C-type Sc2O3, Al replacing Sc paired with an O vacancy, charge 0, on the Sc site with 6 O at 2.12 Å, atom: O with 1 Al at 1.97 Å and 3 Sc at 2.10 to 2.16 Å, 2.0 Å from the defect
functional: PBEsol ΔSCF on r²SCAN geometries
remark: such values missed their lab check
O 1s core-level shift (CLS) referenced to the ideal bulk crystal: -0.05 eV